PBEsol run on PtCuAl₂ [P2₁], (0 0 1)-oriented surface, 9.6 Å thick layer finished: surface energy = 1.4 J/m2
TPSS run on SrSnN₂ [P4/nmm], (1 0 0)-oriented surface, 8.0 Å thick layer (remark: doubtful: it includes the strain energy of another functional's geometry) finished: surface energy = 0.9 J/m2
MACE-MPA-0 (machine-learned potential) run on BaSrPt₂Sb₆ [Amm2], (1 1 0)-oriented surface, 5.3 Å thick layer finished: surface energy = 0.2 J/m2
PBE run on Hf3ZrCN3 [R3m], (11-20) surface, 4.9 Å film finished: surface energy = 3.0 J/m2